DFT results

Within r²SCAN with semicore states, an O atom (bonded to 2 In and 1 Ga at 1.83 to 2.18 Å) in melt-quenched amorphous InGaZnO$_{4}$ (quench rate 3 K/ps) (defect-free, quenched sample 3) (remark: such values missed their lab check; a learned potential made the glass) is found to have a nuclear quadrupole coupling constant C_Q of ¹⁷O of 4.58 MHz.